Calculated properties

r2SCAN+rVV10 run on Ta8Ru (space group R-3), (11-23) surface finished: work function Φ = 4.83 eV